DFT-HSE06 gives the calcium-magnesium pair (CaAl–MgAl) in w-AlN (charge -1, spin 1/2, about Cs symmetry, nucleus: Al with 4 N at 1.87 to 1.90 Å, 4.5 Å from the atom with the most spin, mean of 2 alike) a ²⁷Al nuclear quadrupole coupling constant (NQCC) of 2.36 MHz, an asymmetry parameter η of 0.88, a net spin within the atom's Voronoi cell of 0.004 electrons, a site-projected net spin of p character (PAW sphere) of 0.003 electrons and a d contribution to the site's PAW-sphere spin magnetisation of 0.001 electrons.
DD-PBE0 on HSE06 geometries gives Hf on Al's site next to Hf on Al's site in alpha-Al2O3 [R-3c] (charge -1, spin 1/2, about Ci symmetry, nucleus: Al with 6 O at 1.85 to 1.99 Å, 3.57 Å from the atom with the most spin, mean of 2 alike) a ²⁷Al nuclear quadrupole coupling constant (NQCC) of -4.18 MHz and a net spin within the atom's Voronoi cell of 0.002 electrons.